First-principles data

[rSCAN] Cu2Se in Pn-3m: calculated band gap = 1.92 eV; vs experiment: Cu2Se (cubic, Fm-3m): band gap = 1.4 eV (indirect)